{"compound": "RbZn2I5", "space_group": "C2", "method": "LDA", "computed bandgap [eV]": 2.72}
{"compound": "SnSr2BaO", "space_group": "P4/mmm", "method": "PBEsol", "computed bandgap [eV]": 0.00}
{"compound": "Ga3Al2As2Sb3", "space_group": "I-4m2", "method": "revPBE0", "computed bandgap [eV]": 1.57}
{"compound": "Ni5Mn", "space_group": "P-62m", "method": "HLE17", "computed bandgap [eV]": 0.00}
{"compound": "Al6MnLa", "space_group": "P4/mmm", "system": "spins ferromagnetic", "method": "HSE06", "computed bandgap [eV]": 0.00}
{"compound": "Pb6Ir7Y4", "space_group": "Im-3m", "system": "+1% uniaxial strain along [001], other dimensions held", "method": "r2SCAN", "computed bandgap [eV]": 0.00}
{"compound": "ordered Sc0.4In0.2Ga0.4N", "space_group": "P-1", "system": "P-1 order with 56% unlike pairs", "method": "PBEsol", "computed bandgap [eV]": 1.84}
{"compound": "ZrSeTe", "space_group": "I212121", "system": "+1% uniaxial strain along [010], other dimensions held", "method": "PBEsol", "computed bandgap [eV]": 0.84}
{"compound": "Mo4Ti3Nb2", "space_group": "P-3m1", "method": "AM05", "computed bandgap [eV]": 0.00}
{"compound": "Al2SbBi", "space_group": "P-4m2", "method": "LDA", "computed bandgap [eV]": 0.68}
{"compound": "C10H16N2O2", "space_group": "P-1", "system": "at 1 GPa", "method": "r2SCAN", "computed bandgap [eV]": 3.27}
{"compound": "PbSn2HgSe4", "space_group": "Cmmm", "method": "HSE06", "computed bandgap [eV]": 0.00}
{"compound": "Sr4PBiS", "space_group": "I4mm", "system": "at 2 GPa", "method": "HSEsol", "computed bandgap [eV]": 1.11}
{"compound": "gamma-AlTi", "space_group": "P4/mmm", "system": "+4.5% shear strain between [110] and [001]", "method": "BLYP", "computed bandgap [eV]": 0.00, "expt.": "unstrained AlTi (phase not stated): band gap 0 eV (metallic, no gap)"}
{"compound": "C10H8N2O2Se", "space_group": "P-1", "method": "HSE06+D3(BJ)", "computed bandgap [eV]": 3.25}
{"compound": "PdCoNi6", "space_group": "Pmm2", "method": "PBEsol", "computed bandgap [eV]": 0.00}
{"compound": "PtSn2NbTe8", "space_group": "P2/m", "method": "r²SCAN+D3(BJ)", "computed bandgap [eV]": 0.00}
{"compound": "C2H4O2SSe", "space_group": "Pc", "system": "-3% uniaxial strain along [010]", "method": "DD-PBE0", "computed bandgap [eV]": 6.00}
{"compound": "Sn4HfSe10", "space_group": "P-3m1", "system": "-0.5% biaxial strain in the (0001) plane", "method": "r²SCAN+rVV10", "computed bandgap [eV]": 0.78}
{"compound": "FeLiS2", "space_group": "I41/amd", "method": "WC", "computed bandgap [eV]": 0.00}
{"compound": "C8H10", "space_group": "Pbca", "method": "HSE06+D3", "computed bandgap [eV]": 6.99}
{"compound": "orthorhombic NiTiSi", "system": "+2% uniaxial strain along [100], other dimensions held", "method": "r2SCAN", "computed bandgap [eV]": 0.00}
{"compound": "AlRh2Ta", "space_group": "P4/mmm", "system": "-2% uniaxial strain along [110]", "method": "LAK", "computed bandgap [eV]": 0.00}
{"compound": "HfTe2", "space_group": "P63mc", "system": "+1.6% biaxial strain in the (0001) plane, other dimensions held", "method": "HSE06+D3(BJ)", "computed bandgap [eV]": 0.28}
{"compound": "CuAu3", "space_group": "Imm2", "method": "HSE12s", "computed bandgap [eV]": 0.00, "expt.": "CuAu3 (ordered L1_2, Pm-3m): band gap 0 eV (metallic, no gap)"}
{"compound": "Ag2SbInTe4", "space_group": "C2", "system": "on the lattice of Ag2SbGaTe4", "method": "HSE06", "computed bandgap [eV]": 0.93}
{"compound": "In2AuNi2Pd", "space_group": "Cmmm", "method": "HSE06", "computed bandgap [eV]": 0.00}
{"compound": "Sr2ZrSnO6", "space_group": "P4/mmm", "method": "GW (G0W0 from HSE06)", "computed bandgap [eV]": 5.11}
{"compound": "InPd4", "space_group": "Imma", "method": "PBEsol+DMFT", "computed bandgap [eV]": 0.00}
{"compound": "Mo3V", "space_group": "Fm-3m", "system": "at 5 GPa", "method": "LDA", "computed bandgap [eV]": 0.00}
{"compound": "SnTaMo2S8", "space_group": "Amm2", "method": "HSE06+D3(BJ)", "computed bandgap [eV]": 0.00}
{"compound": "Ga3In3PAs5", "space_group": "R3", "method": "vdW-DF2", "computed bandgap [eV]": 0.00}